Computed values

According to r2SCAN ΔSCF on r2SCAN+rVV10 geometries, a surface Si atom (bonded to 2 Si and Ge, and to O of the adsorbate; 1.3 Å below the adsorbate-free surface's top heavy atom) beside adsorbed atomic O on Si0.5Ge0.5(100)-(2×1):H with one H per dimer atom (surface concentration Γ = 0.82 nm⁻²) (remark: one random arrangement of the alloy; a bond of the surface opens) has a core-level Si 2p3/2 binding energy (from the vacuum level of the adsorbate-free surface, calibrated to one measured line) of 104.79 eV, a core-level Si 2p3/2 binding-energy shift (relative to the substrate's own line) of 0.84 eV, an initial-state part of the Si 2p3/2 shift (relative to the substrate's own line) of 0.46 eV and a final-state (screening) part of the Si 2p3/2 shift (relative to the substrate's own line) of 0.38 eV.
According to harmonic transition-state theory on RPBE//rev-vdW-DF2, the reaction CH3CH(CH3)NC(CH3)N* → CH3C(CH3)NC(CH3)N* + H* on Al/Ni-terminated NiAl(110) has a log10 of the forward rate constant in s⁻¹ (200 °C) of 0.2, a log10 of the forward rate constant in s⁻¹ (300 °C) of 2.3, a log10 of the forward rate constant in s⁻¹ (400 °C) of 3.8 and a log10 of the backward rate constant in s⁻¹ (300 °C, per site at unit coverages) of 8.3.
At the PBEsol on HSE06 geometries level, W_Hf in monoclinic hafnia (charge -1, spin 3/2, about C1 symmetry, nucleus: Hf with 7 O at 2.04 to 2.24 Å, 3.41 Å from the atom with the most spin) (remark: hardly checked against measurements for such a metal; the isotropic part lacks core polarization) shows an isotropic ¹⁷⁷Hf hyperfine coupling a of 6.03 MHz and an axial ¹⁷⁷Hf hyperfine coupling b (A∥ = a + 2b) of 0.13 MHz.
According to ωB97M-V//PBE0-D3(BJ), the gas-phase reaction PbI2 → PbI + I (remark: spin-orbit coupling is treated only roughly) has a bond dissociation enthalpy at 298 K of 200.6 kJ/mol, a Gibbs energy of reaction at 298 K and 1 bar of 167 kJ/mol, a Gibbs energy of reaction at 500 K and 1 bar of 143 kJ/mol and a Gibbs energy of reaction at 700 K and 1 bar of 119 kJ/mol.